When the reaction O-AlMeCl* + H2O → O-AlMe(OH)* + HCl (co-reactant's ligand exchange; following O-H* + AlMe2Cl → O-AlMeCl* + CH4; the grafted Al is bonded to one O and one OH of the surface) on α-cristobalite SiO2(101) with 4.9 single silanols per nm² (1.63 nm² cell) is calculated with transition-state theory on HSE06-D3(BJ)//r²SCAN+rVV10 with a ωB97M-V cluster correction (remark: r2SCAN+rVV10 missed its lab check on barriers; a higher saddle may lie on the way), the log10 of the pseudo-first-order rate constant (s⁻¹) for reaction of a free site with the gas at 1 Torr and 300 °C is -1.0, the log10 of the pseudo-first-order rate constant (s⁻¹) for reaction of a free site with the gas at 1 Torr and 400 °C is -0.6, the log10 of the rate constant (s⁻¹) for reaction from the adsorbed state at 100 °C is -5.5, the log10 of the rate constant (s⁻¹) for reaction from the adsorbed state at 200 °C is -1.7, the log10 of the rate constant (s⁻¹) for reaction from the adsorbed state at 300 °C is 0.8 and the log10 of the rate constant (s⁻¹) for reaction from the adsorbed state at 400 °C is 2.5.